DFT results

formula; case; theory; remark; Bader charge on the attacked Mg atom [e]; Bader charge q(O) of the leaving atom [e]
amorphous MgSiO3; reaction Mg-O + H2 → Mg-H + H-O of one molecule with one Mg-O bond, at one 2.21 Å bond picked as typical, with the attacked Mg bonded to 5 O, and the leaving O to 2 Si and 1 Mg at angles of 90° and 120° to the bond, before the molecule comes; r2SCAN+rVV10; a learned potential made the glass; 1.72; -1.65
amorphous CaMgSi₂O₆ network; reaction Mg-O + NH3 → Mg-NH2 + H-O of one molecule with one Mg-O bond, at one 1.96 Å bond picked as typical, with the attacked Mg bonded to 4 O, and the leaving O to 1 Si, 1 Mg and 1 Ca at angles of 104° and 127° to the bond, before the molecule comes; r2SCAN+rVV10; a learned potential made the glass; 1.68; -1.61